According to DFT-r2SCAN, CrCuAl (P4/nmm) has a d(log moment)/d(log volume) of 3.55 and a hydrostatic bulk modulus of 111 GPa.
According to DFT-r2SCAN, L21 Co$_2$ZnGe has a d(log moment)/d(log volume) of 2.49 and a hydrostatic bulk modulus of 185 GPa.
According to DFT-r2SCAN, Ni3SnSe2S2 (C2) has a d(log moment)/d(log volume) of 2.01 and a hydrostatic bulk modulus of 58.2 GPa.
According to DFT-r2SCAN, zirconium manganese silicide (ZrMn$_6$Si$_6$) (P6/mmm, no. 191) has a d(log moment)/d(log volume) of 1.11 and a hydrostatic bulk modulus of 173 GPa.
According to DFT-r2SCAN, the Nb-Fe-Ru compound Nb$_2$Fe$_3$Ru (P6$_3$/mmc, no. 194) has a d(log moment)/d(log volume) of 1.46 and a hydrostatic bulk modulus of 185 GPa.
At the DFT-r2SCAN level, the La-Sc-Zn compound LaSc$_3$Zn$_2$ (P4/mmm, no. 123) shows a d(log moment)/d(log volume) of -0.80 and a hydrostatic bulk modulus of 56.7 GPa.
According to DFT-r2SCAN, the Ti-Ni-Pd compound TiNi$_2$Pd$_3$ (Cmmm, no. 65) has a d(log moment)/d(log volume) of 5.73 and a hydrostatic bulk modulus of 189 GPa.
According to r2SCAN+rVV10, Y$_4$TeS$_2$ (R$\bar{3}$m, no. 166) has a d(log moment)/d(log volume) of 0.37 and a hydrostatic bulk modulus of 73.0 GPa.